{"formula": "Cu_Al in NiAl(100) (Al termination, depth 5.7 Å)", "xc": "rev-vdW-DF2", "z(Cu) − z(top atoms of clean surface) [angstrom]": -5.73, "off-center displacement of Cu [angstrom]": 0.00, "Cu–Ni nearest-neighbour distance [angstrom]": 2.51, "Cu–Al nearest-neighbour distance [angstrom]": 2.81, "partial charge on Cu from Bader analysis [e]": -0.12, "max. host atom displacement [angstrom]": 0.06}
{"formula": "layered hexagonal (held flat) Al0.67Sc0.33N with Si on 2.08% of the cation sites and C on 2.08% of the anion sites", "case": "stress-free, one quasi-random Al31Sc16SiCN47 cell", "xc": "DFT (PBEsol)", "remark": "not checked against measurements", "energy referenced to the wurtzite polymorph [meV per formula unit]": 55.0}
{"formula": "gaseous CuH(hfac)", "case": "name: (hexafluoroacetylacetonato)hydridocopper", "xc": "binary-encounter-Bethe (BEB) theory on G0W0 levels//ωB97X-D3(BJ)", "remark": "not checked against measurements", "σ_max (total electron-impact ionization) [Å²]": 21.1, "electron impact energy at maximum σ_ion [eV]": 112}
{"formula": "amorphous SiO2 with 4.1 Si-CH3 per nm²", "case": "one impact of a neutral 25 eV Ar atom, incident along the normal, on a line that passes 1.54 Å from O 3.2 Å below the top and 1.40 Å from O 5.8 Å below the top, slab at 0 K, at the moment of the greatest force on the projectile", "xc": "r2SCAN meta-GGA", "remark": "not checked against measurements; one trajectory, not a mean; a learned potential made the glass", "potential energy change ΔE_pot from the resting slab and far-off projectile [eV]": 14.67}
{"formula": "aluminum nitride", "sg": "P6₃mc", "case": "substitutional Se on the N site at a pure-edge threading dislocation (b = a), Burgers vector 1/3⟨11-20⟩, line along [0001], glide plane (1-100), core structure: 4 ring, one defect per 10.0 Å of line", "xc": "r2SCAN meta-GGA", "remark": "this method missed its lab check in Si; the clean core has a lower form, which was corrected for; the core shifts or is rebuilt, so it depends on the defects' spacing", "defect–dislocation binding energy at E_F = E_V + 0.56 eV, positive for attraction [eV]": 3.46, "defect–dislocation binding energy at E_F = E_V + 3.09 eV, positive for attraction [eV]": 3.87}
{"formula": "bare C54-TiSi2(001)", "case": "F atom (bonded to C; F-C 1.35 Å; one of 3 alike) of intact adsorbed hexafluoroacetylacetone (enol), coverage 0.64 per nm²", "xc": "PBEsol ΔSCF on r2SCAN+rVV10 geometries", "remark": "not checked against measurements; the thin slab distorts; the surface is metastable, as it has a lower form", "core-level F 1s binding-energy shift (relative to F bonded to C in gaseous Hhfac, F-C 1.35 Å, after adding the adsorbate-free surface's work function) [eV]": -2.52}
{"formula": "Br-covered Ir(100) at a coverage of 0.9 Br atoms/nm², starting from the clean surface", "case": "reaction 1/2 Br2(g) → Br(surface), periodic surface cell, 1.18 nm² in area", "xc": "rev-vdW-DF2//r2SCAN+rVV10", "remark": "r2SCAN+rVV10 missed its lab check", "coverage-averaged reaction energy, 0 → this coverage [eV]": -2.03}
{"formula": "clean (0001) facet of α-Al₂O₃", "case": "reaction AlCl3(DME)* + 3 H* (on O) → Al vacancy holding 3 H + AlCl3(DME)(g) (DME = 1,2-dimethoxyethane) at a top Al atom (originally bonded to 3 O), periodic surface cell, 1.37 nm² in area", "xc": "ωB97M-V//r2SCAN+rVV10", "remark": "not checked against measurements; a state may be metastable", "E_des of the etch product [eV]": 3.65}
{"formula": "rhenium", "sg": "P6₃/mmc", "case": "freestanding 1.25-nm-diameter nanowire oriented along the [0001] direction, periodic cell containing 37 atoms", "xc": "PBEsol on rescaled r2SCAN geometries", "N(E_F) [states/(eV atom)]": 1.00}
{"formula": "hafnium oxide", "sg": "Pca2₁", "case": "(F_{O} + Si_{Hf}) complex, charge 0, spin 1/2, on the O site with 3 Hf at a mean 2.10 Å, about C1 symmetry, nucleus: O with 1 Si at 1.72 Å and 3 Hf at 2.27 to 2.33 Å, 1.72 Å from the atom with the most spin", "xc": "r2SCAN on HSE06 geometries", "remark": "this charge is never the stable one; the electron may be partly the host's own", "electric quadrupole interaction constant eQV_zz/h of O-17 [MHz]": -2.87, "N↑ − N↓ in the atom's Voronoi cell [electrons]": 0.051}
{"formula": "beta-Si3N4", "sg": "P63/m", "case": "Al on Si's site next to Hf on Si's site, charge 0, spin 1/2, about Cs symmetry, nucleus: Si with 4 N at 1.73 to 1.75 Å, 3.26 Å from the atom with the most spin, mean of 2 alike", "xc": "HSE06 hybrid DFT", "N↑ − N↓ in the atom's Voronoi cell [electrons]": -0.001, "net p-electron spin within the atom's projector augmented-wave sphere [electrons]": -0.001, "d-orbital spin population in the atom's PAW sphere [electrons]": 0.001}
{"formula": "missing Si atom close to the Si₄O₅N₂/Si(001) heterointerface", "case": "site with 4 bonded Si neighbours, 3.3 Å into Si from interface 2", "xc": "HSE06 hybrid DFT", "remark": "one site in one model; includes a wider rearrangement of the stack; the carrier is trapped on other atoms nearby; its rebonding leaves an atom further out short of a bond; not converged with the cell's size; a broken-symmetry spin state; this method missed its lab check; includes rebonding", "mass-weighted atomic displacement on charge capture or emission, ΔQ (0/-2) [amu^½ Å]": 16.4}
{"formula": "dissociation of adsorbed CHNH₂ to adsorbed NH₂ and CH on Mo₅Si₃(110)", "xc": "non-spin-polarized r2SCAN+rVV10//rev-vdW-DF2", "remark": "the same calculation in rev-vdW-DF2 missed its lab check; these minima needn't be the lowest", "forward reaction barrier relative to the local minimum directly before the TS [eV]": 0.782, "E_a,rev from the local minimum directly following the TS [eV]": 1.152}
{"formula": "amorphous Ga-Zn oxide (Ga:Zn = 1:5)", "case": "Zn atom (bonded to 4 O; 3.83 Å from the defect) at an O vacancy holding one H (charge -1; as H on metal; the missing O was bonded to 1 Ga and 3 Zn; nearest metals Ga at 1.7 Å, Zn at 1.8 Å, Zn at 2.3 Å, Zn at 2.6 Å and Zn at 3.1 Å)", "xc": "r2SCAN meta-GGA", "remark": "such values missed their lab check; a learned potential made the glass; it may ionize in a larger cell; metals trap two of the electrons, and in HSE06 such forms are almost never as stable as charge +1; the sign means little, as η is near 1", "⁶⁷Zn quadrupole coupling C_Q (eQV_zz/h) [MHz]": -21.4, "η_Q": 0.95}
{"formula": "amorphous In-Zn oxide (In:Zn = 1:3)", "case": "O atom (bonded to 2 In and 2 Zn; 3.84 Å from the defect) at an O vacancy holding one H (charge +1; as H on metal; the missing O was bonded to 3 In and 1 Zn; nearest metals In at 2.0 Å, In at 2.3 Å, Zn at 2.6 Å, In at 2.7 Å and In at 3.6 Å)", "xc": "r2SCAN meta-GGA", "remark": "such values missed their lab check; a learned potential made the glass", "¹⁷O quadrupole coupling C_Q (eQV_zz/h) [MHz]": 1.75, "η_Q": 0.67}
{"formula": "In-Ga-Zn oxide (amorphous, 2:3:1 metal atomic ratio)", "case": "In atom (bonded to 5 O; 3.85 Å from the defect) at an O vacancy (charge +2; the missing O was bonded to 1 In, 2 Ga and 1 Zn; nearest metals In at 2.0 Å, Ga at 2.0 Å, Zn at 2.2 Å, Ga at 2.4 Å and Ga at 3.4 Å)", "xc": "HSE06 on r2SCAN geometries", "remark": "such values missed their lab check, which had only other elements; a learned potential made the glass; includes a lasting rearrangement of the glass", "nuclear quadrupole interaction constant C_Q(¹¹⁵In) [MHz]": 232}